DFT results

Calculations on the (0001) surface of HgSb2 [P-3m1] with r2SCAN+rVV10 yield a surface energy of 0.4 J/m².
With Boltzmann equation in the hybrid HSE06, we obtain for Cu3InO6 [No. 65] (remark: without scattering by spins, k-mesh untested) a ratio of the lattice thermal conductivity in HSE06 at 300 K in the best direction to that in the worst of 1.2, a lattice thermal conductivity in HSE06 at 300 K in the worst direction of 11.49 W/(m K) and a mean lattice thermal conductivity at 300 K by the Boltzmann equation in HSE06 of 12.91 W/(m K).
With r2SCAN, we obtain for FeRuP8 [No. 2] a volume of 15 Å³ per atom.
With PBEsol, we obtain for Nb2CuC [No. 194] a net moment of 0.0 μB per atom.
Calculations on BeGeAs2 [No. 122] with HSE06 yield a calculated band gap of 1.3 eV.
With rev-vdW-DF2, we obtain for Y3C12Se2 [No. 164] a volume of 13 Å³ per atom.
With Boltzmann equation in r2SCAN, we obtain for Pd2TiO6 [No. 11] (temperature: 300) a mean lattice thermal conductivity at 300 K by the Boltzmann equation in r2SCAN of 22.64 W/(m K), a lattice thermal conductivity in r2SCAN at 300 K in the worst direction of 6.82 W/(m K), a ratio of the lattice thermal conductivity in r2SCAN at 300 K in the best direction to that in the worst of 6.6, a mean width of the phonons, as a share of their frequency, in r2SCAN at 300 K of 1.5 % and a share of the lattice thermal conductivity that is tunnelling between modes at 300 K by the Boltzmann equation in r2SCAN of 2.04 %.
With r2SCAN+rVV10, we obtain for Na4In3AlTe8 [No. 9] a density of 4.61 g/cm³, an energy above competing phases of 20 meV/atom and a cohesive energy of 2.99 eV/atom.
Calculations on CoCr3RhO12 [No. 2] with r2SCAN+U yield a shear modulus of 26 GPa and a Young's modulus of 61 GPa.
Calculations on Ti6NbCN6 [No. 160] with PBEsol yield a logarithmic mean energy of the phonons that couple of 34.3 meV, a London penetration depth without defects of 40 nm, a coherence length without defects of 44 nm, a spread of the superconducting gap over the Fermi surface of 36 % and a product of λ and the phonons' mean square energy of 1305 meV².
Calculations on the (110) surface of Al2SiTe [I-42d] with r2SCAN yield an ionization potential of 5.1 eV.
Calculations on MgBe3Te4 [No. 6] (temperature: 300, carriers: holes, doping: 19) with r2SCAN yield a calculated band gap with spin-orbit coupling of 2.44 eV.
Calculations on Be2NOF5 [No. 143] with HSE06 yield a calculated least direct gap of 4.42 eV.
With r2SCAN+U, we obtain for Pt2TiO6 [No. 18] a volume of 11 Å³ per atom.
Calculations on La5Ir2B6 [No. 166] with r2SCAN yield an energy of formation of -0.6 eV per atom.
With r2SCAN, we obtain for half-Heusler ZrPtSn a net moment of 0.0 μB per atom.